compound  space group  system  method  remark  result
hydroxylated monoclinic HfO2(-111) with 2.3×10¹⁴ cm⁻² terminal and 2.3×10¹⁴ cm⁻² bridging OH groups  -  reaction Fe(CO)5 → Fe(CO)4* + CO (neutral ligand's displacement), surface cell area 1.31 nm²  r2SCAN+rVV10  -  zero-point energy correction to the activation energy from the adsorbed state -0.07 eV; ZPE(TS) − ZPE(separated reactants) -0.03 eV; zero-point energy correction to the adsorption energy before reaction 0.03 eV; ZPE contribution to the overall reaction energy, with reactants and products both at infinite separation -0.08 eV
amorphous In-Zn oxide (In:Zn = 1:3)  -  O atom (bonded to 1 In and 3 Zn; 2.56 Å from the defect) at an O vacancy holding one H (charge -1; as H on metal; the missing O was bonded to 1 In and 3 Zn; nearest metals Zn at 1.5 Å, Zn at 1.9 Å, In at 2.2 Å, Zn at 2.7 Å and Zn at 2.9 Å)  DFT-r2SCAN  such values missed their lab check; a learned potential made the glass; it may ionize in a larger cell; metals trap two of the electrons, and in HSE06 such forms are almost never as stable as charge +1  ¹⁷O quadrupolar coupling constant C_Q 1.95 MHz; EFG asymmetry parameter η 0.54
the aqueous equilibrium [Au(C3H3O4)(OH)(H2O)2]⁺ + C3H2O4²⁻ ⇌ [Au(C3H2O4)2]⁻ + 3 H2O  -  ligand, in any protonation state: malonate  r2SCAN-D4/SMD//B3LYP-D4 with no outer waters  the same calculation in ωB97M-V/SMD missed its lab check; the method's mean absolute error on like measurements is 10.1 log units  log K for binding at 25 °C 31.5
hydroxylated (101) face of α-cristobalite SiO2 with 4.9 OH nm⁻² present as single silanols  -  band of the bend of OH bonded to Hf and Si (mixed with the Si-O stretch of OH bonded to Si; bend of OH bonded to Si; 2 modes per cell) at the reacting site before the step Hf-O-H* + Hf(NMe2)4 → Hf-O-Hf(NMe2)3* + HNMe2 (earlier: HfCl4 binds at O-H and loses Cl as HCl, then H2O replaces the grafted group's Cl with OH, releasing HCl (three times)), 1.6 nm² supercell  DFT-PBEsol  such values missed their lab check in r2SCAN+rVV10  intensity-weighted band centre (harmonic) 973 cm^-1
bare Ir(111) surface  -  band of the wag of CH2 bonded to two C (2 modes per cell) at the reacting site after the step Ru(EtCp)2 → C14H17Ru* + H* (Ru(EtCp)2 dissociates at a C-H bond of an ethyl's CH3), 1.0 nm² supercell  r2SCAN+rVV10  the product may have lower forms  participation of the named motion in the band 58 %
non-crystalline In-Ga oxide of metal composition In:Ga = 1:2  -  O atom (neighbours Ga at 1.85 Å (which has 4 O), In at 2.10 Å (5 O), In at 2.16 Å (5 O)), no defects, quench #5  r2SCAN ΔSCF  not checked against measurements; a learned potential made the glass  oxygen 1s core-level binding energy minus its mean value in the film without defects 0.24 eV
zinc-blende SiGe  F-43m  Fe on Si's site, an ordered alloy, charge -1, spin 5/2, about Td symmetry, nucleus: Ge with 4 Si at 2.39 to 2.40 Å, 6.06 Å from the atom with the most spin, mean of 12 alike  PBEsol on HSE06 geometries  the ground state is unsure; the isotropic part lacks core polarization  ⁷³Ge isotropic HF parameter a -1.48 MHz; ⁷³Ge axial hyperfine parameter b (defined by A∥ = a + 2b) -0.25 MHz
non-crystalline Ga-Zn oxide of metal composition Ga:Zn = 1:1  -  O atom (neighbours Ga at 1.75 Å (which has 3 O), Zn at 1.89 Å (4 O), Zn at 1.91 Å (4 O); 3.47 Å from the defect) at an O vacancy (charge +2; the missing O was bonded to 2 Ga and 1 Zn; nearest metals Zn at 2.0 Å, Ga at 2.2 Å, Ga at 2.9 Å, Zn at 3.3 Å and Ga at 3.5 Å), smeared by 1 eV, energy axis anchored to the peak position measured for ZnO  r2SCAN with a full core hole  such values missed their lab check; a learned potential made the glass  leading-edge position of the O K-edge XAS at σ_abs = 0.25 Mb 531.50 eV; O K-edge XAS intensity-weighted average energy (IWAE, 528–548 eV) 538.77 eV; O K-edge NEXAFS peak position (1st of 4) 531.9 eV; energy of the 2nd of 4 peaks in the O K-edge XANES 534.1 eV; energy of the 3rd of 4 absorption maxima at the oxygen K edge 536.3 eV; O K-edge XAS peak position (4th of 4 peaks) 543.6 eV
rock salt GaN with Be on 16.7% of the cation sites and Si on 16.7% of the cation sites  -  stress-free, one quasi-random Ga32Be8Si8N48 cell  r2SCAN+rVV10  not checked against measurements  a lattice parameter 4.144 angstrom
reaction 1/2 [Cu(Me-amd)]2(g) + 1/2 chd(g) → Cu(s) + HMe-amd(g) + 1/2 C6H6(g)  -  HMe-amd: N,N'-dimethylacetamidine, Me-amd: N,N'-dimethylacetamidinate, chd: 1,3-cyclohexadiene  ωB97M-V with measured sublimation enthalpies  this method missed its lab check  reaction enthalpy at 298 K -0.77 eV
HfSi deposition via HfF4(g) + 3 SiCl4(g) + 6 H2(g) → HfSi(s) + 2 SiF2(g) + 12 HCl(g)  -  -  RPBE//rev-vdW-DF2  this method missed its lab check, putting depositions too far uphill  ZPE-uncorrected reaction energy (electronic energies only) 11.36 eV; Gibbs reaction energy at 200 °C, all gases at 1 bar each 8.07 eV; Gibbs reaction energy at 300 °C, all gases at 1 bar each 7.39 eV; Gibbs reaction energy at 400 °C, all gases at 1 bar each 6.73 eV
NbB2  P6/mmm  gold hopping between interstitial positions  PBEsol on r2SCAN geometries  not checked against measurements  energy cost of the true interstitial over the most stable form, where it replaces a host atom on its site 4.52 eV